Simulation summary

[r2SCAN+D3(BJ)] SrCaZrTiO6 (I-4) (remark: doubtful: the cell and its end members may not have kept one structure): mixing enthalpy with respect to I4/m Sr2ZrTiO6 and I4/m Ca2ZrTiO6 = 2.735 meV per atom